Simulation summary

Cd2Hg2ZnSe5 (Cm) | PBEsol | volume: 27.2 Å3/atom
CsKNa2Se2 (P4mm) | optB88-vdW | volume: 31.1 Å3/atom
La5InSe4 (I4/m) | PET-OMat-S (machine-learned potential) | volume: 29.9 Å3/atom
In3PAs2 (Imm2) | PBEsol | volume: 27.3 Å3/atom
lanthanum orthoantimonate (I41/a) | r2SCAN | volume: 14.3 Å3/atom
Sr2Y2Au2Se3S3 (Pm) | PBEsol | volume: 24.2 Å3/atom
Ca6O5F (C2/m) | PBEsol | volume: 13.6 Å3/atom
Cu3AgGa2Al2Te8 (C2) | HSE06 | volume: 28.4 Å3/atom
Rb4ICl7 (Amm2) | r2SCAN | volume: 38.0 Å3/atom
Pd3Au3InSb (Pm) | MACE-MPA-0 (machine-learned potential) | volume: 18.0 Å3/atom
Co4NiAl5 (P4/mmm) | MACE-MPA-0 (machine-learned potential) | volume: 11.7 Å3/atom
InAl2P2Sb (Imm2) | HSE06 | volume: 24.8 Å3/atom
Mo2O3 (R-3c) | PBEsol | volume: 10.3 Å3/atom
SrCuAs (P63/mmc) | PET-MAD-S 1.6 (machine-learned potential) | volume: 22.3 Å3/atom
Zr6NiGe2 (P-62m) | r2SCAN | volume: 19.7 Å3/atom
Hf5MoRu4 (P4/mmm) | PET-OMAD-S (machine-learned potential) | volume: 16.7 Å3/atom